First-principles data

- Rb2Np3IrO12 (R-3m): r2SCAN Np spin moment magnitude (with SOC) 0.93 Bohr magnetons, Ir spin moment magnitude (with SOC) 0.36 Bohr magnetons, total spin mag. moment incl. SO coupling 0.16 μB per formula unit
- Bi₂CdRhO₆ (R3): r2SCAN Rh spin moment magnitude (with SOC) 0.34 Bohr magnetons, total spin mag. moment incl. SO coupling 0.96 μB per formula unit
- Zr₂TaAl₂ (P4/mbm): r2SCAN Ta spin moment magnitude (with SOC) 0.45 Bohr magnetons
- Ce₂Rh₂Tl (P4/mbm): r2SCAN Ce spin moment magnitude (with SOC) 0.12 Bohr magnetons
- Rb2PbPuBr8 (P2/m): r2SCAN+rVV10 Pu spin moment magnitude (with SOC) 3.82 Bohr magnetons, total spin mag. moment incl. SO coupling 3.86 μB per formula unit
- MgTaMoO₆ (P4₂nm): r2SCAN+U Mo spin moment magnitude (with SOC) 0.55 Bohr magnetons, total spin mag. moment incl. SO coupling 1.00 μB per formula unit
- FeIn₂TeSe₃ (P1): r2SCAN+rVV10 Fe spin moment magnitude (with SOC) 3.32 Bohr magnetons
- Ba2MnThSe5 (Cmc21): r2SCAN+rVV10 Mn spin moment magnitude (with SOC) 4.17 Bohr magnetons